Simulation summary

## CuAl3(11-20) (space group R-3m, No. 166), 4.3 Å thick layer
DFT-PBE results
mean NN distance: 2.648 angstrom
geometric slab thickness excluding atomic radii: 2.930 angstrom
shortest interatomic distance d_min: 2.514 angstrom

## Cd3SSe2(100) (space group Imm2, No. 44), 6.5 Å thick layer
DFT-r2SCAN results
mean NN distance: 2.540 angstrom
geometric slab thickness excluding atomic radii: 4.663 angstrom
shortest interatomic distance d_min: 2.472 angstrom

## B1 YSb(001), 12.2 Å thick layer
DFT-PBEsol results
mean NN distance: 3.020 angstrom
geometric slab thickness excluding atomic radii: 9.431 angstrom
shortest interatomic distance d_min: 2.978 angstrom

## Hf2ZrTiO8 (space group Cmm2), (010) surface, 10.2 Å film
DFT-PBE results
mean NN distance: 1.995 angstrom
geometric slab thickness excluding atomic radii: 9.397 angstrom
shortest interatomic distance d_min: 1.799 angstrom